{"compound": "Zr3SiSe", "space_group": "Cmcm", "system": "+1.6% biaxial strain in the (001) plane", "method": "HISS", "DOS within ~0.2 eV of E_F [states/eV per atom]": 0.272, "strain energy [meV atom⁻¹]": 5.918, "average of the two in-plane principal stresses (tension taken as positive) [GPa]": 2.743}